First-principles data

r²SCAN run on RbCrSe2 (R3m, #160) finished: volume = 24.9 Å³ per atom
HSE run on La2BiSbO8 (I-4, #82) finished: formation energy = -2.23 eV per atom
rev-vdW-DF2 run on ZrPtS3Te (P3m1, #156) (remark: doubtful: it relaxed to a cell whose proportions differ from the given one's by over 8%) finished: volume = 22.6 Å³ per atom
r²SCAN run on AuCu5Sn6(11-20) surface (P-31m, #162), 7.2 Å film finished: surface energy = 0.85 J/m²
N12 run on YPd4Al3 (R-3m, #166) finished: density of states within about 0.4 eV of the Fermi level = 0.446 states/eV per atom
PET-MAD-S 1.6 (machine-learned potential) run on Sc4InBiN2 (P-6m2, #187) finished: elastic constant C44 = 68.73 GPa, Poisson's ratio (Hill average) = 0.204, longitudinal speed of sound in a polycrystal = 5.510 km/s, transverse speed of sound in a polycrystal = 3.361 km/s, elastic Debye temperature = 427.3 K
r²SCAN run on SrRh2Sn2 (P4/nmm), (100) surface, 6.8 Å film finished: work function = 3.75 eV
HSE run on ZrS2I2, isolated sheet finished: ionization potential = 6.75 eV
BEEF-vdW run on K2VBr6(1 1 1) surface (Fm-3m, #225), 11.7 Å film (remark: doubtful: it includes the strain energy of another functional's geometry) finished: surface energy = 0.11 J/m²
HSE run on MoNiAl10 (R-3), Pd substituting for Ni, 1 in 4 finished: substitution energy = -0.90 eV
DFT-LDA run on Ni3N (P6322), Pt substituting for Ni, 1 in 18 finished: density of states within about 0.4 eV of the Fermi level = 0.714 states/eV per atom
DFT-LDA run on Rb2HOCl(0 1 0) surface (P21/m, #11), 4.4 Å film finished: electron affinity = 1.04 eV
HSE12s+SOC run on OsTlOCl4, arsenic dopant on an oxygen site in a sheet, 1 in 4 finished: work function = 7.00 eV
r²SCAN run on Ti4Nb3 (P21/m, #11), neutral titanium-on-niobium antisite (site 1 of 3), 28-atom cell finished: density of states within about 0.4 eV of the Fermi level = 1.422 states/eV per atom
GGA-PBEsol run on Cu2NiAu3Ag3In6 (R3, #146) finished: energy of mixing from NiAuAgIn2 and CuAuAgIn2 in the P3m1 structure = -2.081 meV/atom
r2SCAN+D3(BJ) run on MgSc2InN (P4/mmm), neutral In vacancy, 30-atom cell finished: density of states within about 0.4 eV of the Fermi level = 0.355 states/eV per atom